DFT results

## Sn3Si5 (P1), neutral V_{Si} (site 1 of 5), 32-atom supercell, Si-rich conditions
DFT (PBE) results
remark: doubtful: it includes the strain energy of another functional's geometry
formation energy E_f: -0.35 eV

## tetradymite (Bi2Te2S) (R-3m), atomically thin sheet, 2 monolayers
PET-MAD-S 1.6+D3(BJ) (machine-learned potential) results
cleavage energy E_cl: 0.34 J/m^2